Simulation summary

With DFT-r2SCAN, we obtain for TaMoN (P4/nmm) a superconducting gap Δ of 0.074 meV, a relative variation of the superconducting energy gap Δ of 260 %, a London penetration depth λ_L of 42 nm, a superconducting coherence length of 1600 nm, a phonon-enhanced Sommerfeld coefficient of 2.3 mJ/(K² mol of formula units) and an electronic density of states N(E_F) for both spin directions of 0.23 per eV per atom.

With r2SCAN+U, we obtain for Mg2FeNbO6 (R3) (temp. 300 K) a lattice thermal conductivity (κ_l) along [100] of 7.7 W/(m K), a lattice thermal conductivity along the b axis of 7.7 W/(m K) and a κ_L along c of 7.8 W/(m K).

Calculations on p-type carriers in SrAl2(PO4)2F2 (P212121) with HSE06 + spin-orbit coupling (remark: The holes are so heavy that they may hop rather than move in bands, which the calculation assumes) yield a S (600 K, doping 1e+18 cm⁻³) of 808 μV/K, a S (600 K, doping 1e+19 cm⁻³) of 609 μV/K, a S (600 K, doping 1e+20 cm⁻³) of 411 μV/K and a S (600 K, doping 1e+21 cm⁻³) of 215 μV/K.

Calculations on InGaSb2 (I-42d) (at 600 K) with r2SCAN+rVV10 yield a phonon thermal conductivity of 5.9 W/(m K), a lattice contribution to thermal conductivity in the isotopically pure limit of 5.9 W/(m K), a κ_ph with boundary scattering for 100 nm grains of 2.7 W/(m K), a lattice thermal diffusivity of 4.5 mm²/s, a volumetric heat capacity at constant volume of 1.31 MJ/(m³ K) and a specific-heat-weighted anharmonic phonon linewidth in percent of frequency of 1.9.

With DFT-r2SCAN, we obtain for Zn4P6ON12 (I-43m) (remark: signs depend on the cell's orientation) an ionic Pockels coefficient r41 of -0.38 pm/V.

With r2SCAN+U, we obtain for K2NiF4-type SrLaCoO4 (I4mm) an average on-site force constant of Sr of 139 N/m, an average on-site force constant of La of 202 N/m, an average on-site force constant of Co of 410 N/m and an average on-site force constant of O of 166 N/m.

With DFT-r2SCAN, we obtain for 2H delafossite AuAlO2 (temp. 300 K) a median heat-carrier MFP of 47 nm, a κ-weighted median phonon speed of 3.7 km/s and a κ-weighted median phonon relaxation time of 18 ps.

Calculations on Cu3NbTe3Se (R3m) with r2SCAN+rVV10 and r2SCAN (remark: signs depend on the cell's orientation) yield a piezoelectric constant e15 of 0.08 C/m2, a piezoelectric constant e22 of 0.06 C/m2, a piezoelectric constant e31 of 0.02 C/m2 and a piezoelectric constant e33 of -0.18 C/m2.